{"formula": "tetragonal SnZn2O3", "sg": "I4/mmm, no. 139", "xc": "SevenNet-0 (machine-learned potential)", "volume [Å³/atom]": 12.7}